DFT results

Task: estimate the binary-encounter-Bethe (BEB) theory on Hartree-Fock orbitals with an ωB97M-V threshold result for gaseous CHFBr2 (name: dibromofluoromethane) (remark: not checked against measurements).
Answer: σ_max (total electron-impact ionization) 10.2 Å² and peak position of the electron-impact ionization cross section 73 eV

Q: What does binary-encounter-Bethe (BEB) theory on Hartree-Fock orbitals with an ωB97M-V threshold give for gaseous Hf(NEtMe)3 (name: tris(ethylmethylamido)hafnium) (remark: not checked against measurements; Hartree-Fock's electronic state may differ from DFT's)?
A: The σ_max (total electron-impact ionization) is 35.7 Å² and the peak position of the electron-impact ionization cross section is 74 eV.

Task: estimate the binary-encounter-Bethe (BEB) theory on Hartree-Fock orbitals with an ωB97M-V threshold result for gaseous AlCpCl2 (name: dichloro(cyclopentadienyl)aluminium) (remark: not checked against measurements).
Answer: σ_max (total electron-impact ionization) 18.8 Å² and peak position of the electron-impact ionization cross section 72 eV

Task: estimate the binary-encounter-Bethe (BEB) theory on Hartree-Fock orbitals with an ωB97M-V threshold result for gaseous RuF3(NH2) (name: amidotrifluororuthenium) (remark: not checked against measurements; its ionization threshold is unsure; Hartree-Fock's electronic state may differ from DFT's; a ground state's spin is unsure).
Answer: σ_max (total electron-impact ionization) 9.11 Å² and peak position of the electron-impact ionization cross section 110 eV

Q: What does binary-encounter-Bethe (BEB) theory on Hartree-Fock orbitals with an ωB97M-V threshold give for gaseous Zn(NMe2) (name: (dimethylamido)zinc) (remark: not checked against measurements)?
A: The σ_max (total electron-impact ionization) is 11.1 Å² and the peak position of the electron-impact ionization cross section is 75 eV.

Task: estimate the binary-encounter-Bethe (BEB) theory on Hartree-Fock orbitals with an ωB97M-V threshold result for gaseous PH2(NCO) (name: (isocyanato)phosphine) (remark: not checked against measurements).
Answer: σ_max (total electron-impact ionization) 7.91 Å² and peak position of the electron-impact ionization cross section 80 eV

Q: What does binary-encounter-Bethe (BEB) theory on Hartree-Fock orbitals with an ωB97M-V threshold give for gaseous TeBr3 (name: tellurium tribromide) (remark: not checked against measurements)?
A: The σ_max (total electron-impact ionization) is 16.3 Å² and the peak position of the electron-impact ionization cross section is 60 eV.

Task: estimate the binary-encounter-Bethe (BEB) theory on Hartree-Fock orbitals with an ωB97M-V threshold result for gaseous SnMeF2 (name: difluoro(methyl)tin) (remark: not checked against measurements).
Answer: σ_max (total electron-impact ionization) 7.72 Å² and peak position of the electron-impact ionization cross section 90 eV

Q: What does binary-encounter-Bethe (BEB) theory on Hartree-Fock orbitals with an ωB97M-V threshold give for gaseous CF2Cl (name: chlorodifluoromethyl radical)?
A: The σ_max (total electron-impact ionization) is 6.18 Å².

Task: estimate the binary-encounter-Bethe (BEB) theory on Hartree-Fock orbitals with an ωB97M-V threshold result for gaseous AuCl(C2H4) (name: chloro(ethylene)gold) (remark: not checked against measurements; Hartree-Fock's electronic state may differ from DFT's).
Answer: σ_max (total electron-impact ionization) 14.0 Å² and peak position of the electron-impact ionization cross section 74 eV

Q: What does binary-encounter-Bethe (BEB) theory on Hartree-Fock orbitals with an ωB97M-V threshold give for gaseous ZnCl(hfac) (name: chloro(hexafluoroacetylacetonato)zinc) (remark: not checked against measurements)?
A: The σ_max (total electron-impact ionization) is 19.5 Å² and the peak position of the electron-impact ionization cross section is 108 eV.

Task: estimate the binary-encounter-Bethe (BEB) theory on Hartree-Fock orbitals with an ωB97M-V threshold result for gaseous IrI2 (name: iridium diiodide) (remark: not checked against measurements; Hartree-Fock's electronic state may differ from DFT's).
Answer: σ_max (total electron-impact ionization) 15.0 Å² and peak position of the electron-impact ionization cross section 58 eV

Task: estimate the binary-encounter-Bethe (BEB) theory on Hartree-Fock orbitals with an ωB97M-V threshold result for gaseous Hf(NMe2)3(OiPr) (name: tris(dimethylamido)(isopropoxo)hafnium) (remark: not checked against measurements; Hartree-Fock's electronic state may differ from DFT's).
Answer: σ_max (total electron-impact ionization) 36.6 Å² and peak position of the electron-impact ionization cross section 78 eV

Q: What does binary-encounter-Bethe (BEB) theory on Hartree-Fock orbitals with an ωB97M-V threshold give for gaseous Al(OH)3 (name: trihydroxoaluminium) (remark: not checked against measurements)?
A: The σ_max (total electron-impact ionization) is 7.74 Å² and the peak position of the electron-impact ionization cross section is 90 eV.

Task: estimate the binary-encounter-Bethe (BEB) theory on Hartree-Fock orbitals with an ωB97M-V threshold result for gaseous Ir(iPr-amd)(CO) (name: carbonyl(N,N'-diisopropylacetamidinato)iridium) (remark: not checked against measurements; Hartree-Fock's electronic state may differ from DFT's).
Answer: σ_max (total electron-impact ionization) 33.2 Å² and peak position of the electron-impact ionization cross section 78 eV

Q: What does binary-encounter-Bethe (BEB) theory on Hartree-Fock orbitals with an ωB97M-V threshold give for gaseous HfBr (name: hafnium monobromide) (remark: not checked against measurements; its ionization threshold is unsure; Hartree-Fock's electronic state may differ from DFT's)?
A: The σ_max (total electron-impact ionization) is 9.92 Å² and the peak position of the electron-impact ionization cross section is 52 eV.